| crystal | symmetry | case | functional | remark | result |
|---|---|---|---|---|---|
| Zr$_5$CuBi$_3$ intermetallic | #193 | - | DFT-r2SCAN | - | energy given off on taking up H2 1.17 eV per molecule; mass that the first step takes up as H2 0.32 % |
| Zr6TcSb2 | P-62m | - | DFT-r2SCAN | the crystal is unstable | energy given off on taking up H2 1.88 eV per molecule |
| Zr$_6$SiSb$_2$ | #189 | species: H2, start: crystal | DFT-PBE | - | energy given off on taking up H2 1.30 eV per molecule; mass that the first step takes up as H2 0.53 % |
| Zr5CuSb3 | P63/mcm | - | DFT-r2SCAN | - | energy given off on taking up H2 0.85 eV per molecule; mass that the first step takes up as H2 0.46 % |